1. orthorhombic CrFCl$_{2}$ (Immm), ε$_{biax}$ = +1% in the (001) plane: r2SCAN+rVV10 longest distance from Cr to its first shell of neighbours 1.936 Å, strain normal to the (001) plane -0.966 %